Relaxed structures from a DFT study of H2 adsorbed on Rh(111) precovered with 2.5 Me-amd per nm²

They can include metastable forms and reference structures, such as a clean host or a free molecule. Learned potentials proposed many of the starting structures, and made any amorphous part.

A slab (C16H38N8Rh100), relaxed in rev-vdW-DF2 with the first 50 atoms held:
162
Lattice="13.4753 0 0 -6.7377 11.67 0 0 0 27.5" pbc="T T F"
Rh 0 1.556 6
Rh 2.695 1.556 6
Rh 5.39 1.556 6
Rh 8.085 1.556 6
Rh 10.78 1.556 6
Rh -1.347 3.89 6
Rh 1.348 3.89 6
Rh 4.043 3.89 6
Rh 6.738 3.89 6
Rh 9.433 3.89 6
Rh -2.695 6.224 6
Rh 0 6.224 6
Rh 2.695 6.224 6
Rh 5.39 6.224 6
Rh 8.085 6.224 6
Rh -4.043 8.558 6
Rh -1.347 8.558 6
Rh 1.348 8.558 6
Rh 4.043 8.558 6
Rh 6.738 8.558 6
Rh -5.39 10.892 6
Rh -2.695 10.892 6
Rh 0 10.892 6
Rh 2.695 10.892 6
Rh 5.39 10.892 6
Rh 1.348 0.778 8.2
Rh 4.043 0.778 8.2
Rh 6.738 0.778 8.2
Rh 9.433 0.778 8.2
Rh 12.128 0.778 8.2
Rh 0 3.112 8.2
Rh 2.695 3.112 8.2
Rh 5.39 3.112 8.2
Rh 8.085 3.112 8.2
Rh 10.78 3.112 8.2
Rh -1.347 5.446 8.2
Rh 1.348 5.446 8.2
Rh 4.043 5.446 8.2
Rh 6.738 5.446 8.2
Rh 9.433 5.446 8.2
Rh -2.695 7.78 8.2
Rh 0 7.78 8.2
Rh 2.695 7.78 8.2
Rh 5.39 7.78 8.2
Rh 8.085 7.78 8.2
Rh -4.043 10.114 8.2
Rh -1.347 10.114 8.2
Rh 1.348 10.114 8.2
Rh 4.043 10.114 8.2
Rh 6.738 10.114 8.2
Rh 1.349 2.336 10.343
Rh 8.089 4.667 10.346
Rh -0.002 9.335 10.345
Rh 5.391 9.336 10.346
Rh 2.697 0.004 10.371
Rh -1.35 2.345 10.38
Rh 6.749 2.322 10.373
Rh 9.42 2.325 10.373
Rh 4.049 2.351 10.377
Rh -2.678 4.655 10.374
Rh 0.004 4.668 10.37
Rh 2.71 4.66 10.368
Rh 5.393 4.666 10.374
Rh -4.037 7.008 10.356
Rh -1.331 6.992 10.377
Rh 1.343 6.99 10.377
Rh 4.054 6.997 10.375
Rh 6.724 6.994 10.379
Rh 2.692 9.349 10.376
Rh -5.392 9.352 10.381
Rh -2.696 9.35 10.376
Rh -6.723 11.666 10.377
Rh -1.363 11.667 10.376
Rh 1.345 11.667 10.376
Rh 4.033 11.665 10.378
Rh 0.009 1.561 12.51
Rh 2.693 1.575 12.505
Rh 5.391 1.555 12.505
Rh 10.804 1.563 12.506
Rh 1.36 3.878 12.502
Rh 6.76 3.886 12.499
Rh 9.43 3.901 12.514
Rh -2.724 6.234 12.522
Rh 2.684 6.239 12.505
Rh 8.097 6.217 12.517
Rh -4.048 8.523 12.519
Rh -1.351 8.548 12.512
Rh 1.338 8.56 12.507
Rh 4.041 8.562 12.509
Rh 6.736 8.555 12.514
Rh -0.017 10.876 12.505
Rh 5.398 10.889 12.51
Rh 8.097 1.55 12.64
Rh -1.344 3.899 12.644
Rh 4.044 3.899 12.643
Rh -0.01 6.222 12.641
Rh 5.384 6.221 12.65
Rh -2.698 10.883 12.635
Rh -5.378 10.889 12.652
Rh 2.697 10.901 12.652
N 8.167 1.405 14.683
N -1.234 4.047 14.679
N 4.099 4.059 14.686
N 0.005 6.022 14.675
N 5.312 6.051 14.688
N -5.18 10.933 14.691
N -2.848 10.882 14.677
N 2.588 11.05 14.696
H 2.708 2.503 14.815
H 10.8 2.545 14.842
H 6.859 3.029 14.799
H 0.772 7.956 14.835
H 6.102 7.981 14.819
H 3.385 9.119 14.803
H -0.795 10.489 14.774
H 6.22 10.734 14.808
C 8.798 0.426 15.341
C -0.496 4.962 15.317
C 4.787 5.005 15.335
C -4.007 10.975 15.334
C 7.578 2.499 15.447
C 0.735 7.03 15.433
C -1.606 10.828 15.441
C 3.457 2.999 15.456
C 11.595 2.998 15.459
C 5.989 7.089 15.459
C 3.175 9.965 15.479
C 7.068 10.958 15.478
H 1.783 6.725 15.626
H -1.177 2.187 15.732
H 5.428 0.153 15.828
H 4.18 2.224 15.777
H 8.334 3.241 15.771
H 7.007 6.782 15.767
H 0.137 0.283 15.924
H 4.134 10.254 15.949
H 7.024 2.138 16.333
H 2.927 3.39 16.344
H 5.41 7.39 16.35
H 2.486 9.602 16.263
H -1.665 10.113 16.281
H 7.072 10.199 16.282
H 11.126 3.393 16.377
H 0.241 7.273 16.391
C 8.923 0.519 16.849
C -0.204 4.783 16.793
C 4.983 4.888 16.834
C -3.995 11.13 16.841
H 0.775 5.204 17.046
H -0.198 3.721 17.062
H 4.973 3.839 17.15
H 5.941 5.324 17.137
H 1.875 0.032 17.186
H 9.09 1.557 17.16
H -3.091 11.649 17.177
H 3.017 11.582 17.216
H 8.003 0.166 17.345
H -4.022 10.146 17.339
H -0.959 5.285 17.419
H 4.185 5.413 17.386
H -1.74 3.944 19.661
H -1.391 3.295 19.796
